{"formula": "Nb2O2IBr3", "sg": "P1", "case": "+3% uniaxial strain along [010]", "xc": "HSE06+D3(BJ)", "calculated smallest direct gap [eV]": 1.889, "energy relative to the unstrained cell [meV/atom]": 6.609, "uniaxial stress, positive in tension [GPa]": 3.037}
{"formula": "KAl2NbO6", "sg": "R3", "xc": "r²SCAN", "remark": "without LO-TO splitting", "top optical phonon [cm⁻¹]": 784}
{"formula": "Ga2InB2P5", "sg": "Cm", "xc": "r²SCAN", "bulk modulus [GPa]": 100}
{"formula": "Zn5S2SeTe2", "sg": "Cm", "case": "-2% biaxial strain in the (001) plane", "xc": "HSE", "volume [Å³ per atom]": 23}
{"formula": "Cs₂H₂FBr₃", "sg": "Fmm2, #42", "xc": "GGA-PBEsol", "volume [Å³ per atom]": 31}
{"formula": "Zn₄As₂IBr", "sg": "I4̄, #82", "xc": "rev-vdW-DF2", "mean electron mass [electron masses]": 0.10}
{"formula": "Ta₂SiP₃", "sg": "P4̄m2, #115", "xc": "TM", "remark": "doubtful: it includes the strain energy of another functional's geometry", "energy of formation [eV per atom]": -0.7}
{"formula": "zinc-blende BeS", "case": "+2% biaxial strain in the (110) plane, other dimensions held", "xc": "GGA-PBEsol", "energy relative to the unstrained cell [meV/atom]": 7.694, "mean in-plane stress, positive in tension [GPa]": 4.514}